We ran BLYP on a (11-20)-oriented As1 Sb1 Sn1 Zn1 surface [R3m, no. 160] (10.6 Å thick film) (remark: doubtful: it includes the strain energy of another functional's geometry) and found that its surface energy γ is 0.27 J/m2.
We ran PET-OMAD-S (machine-learned potential) on the (001) face of karrooite (MgTi2O5) (10.1 Å thick film) and found that its surface energy γ is 1.27 J/m2.
When the (110) surface of NiCu2Al [F-43m] (10.1 Å film) is calculated with DFT-PBEsol, the surface energy γ is 1.84 J/m2.
We ran DFT-r2SCAN on a (111)-oriented Th3 Y1 surface [Pm-3m, no. 221] (5.7 Å thick film) and found that its surface energy γ is 1.01 J/m2.